Calculations on B4FeZr (#65) with r2SCAN yield an average Zr Bader charge of 1.87 e, an average Fe Bader charge of 0.44 e and an average B Bader charge of -0.58 e. Calculations on CSbSnY4 (#63) with r2SCAN yield an average Y Bader charge of 1.63 e, an average Sn Bader charge of -2.20 e, an average C Bader charge of -2.31 e and an average Sb Bader charge of -2.00 e. With r2SCAN, we obtain for Cu3Si (#47) an average Cu Bader charge of -0.01 e and an average Si Bader charge of 0.02 e. With r2SCAN+rVV10, we obtain for BiInS (Pnma) an average Bi Bader charge of 0.03 e, an average In Bader charge of 0.96 e and an average S Bader charge of -0.99 e.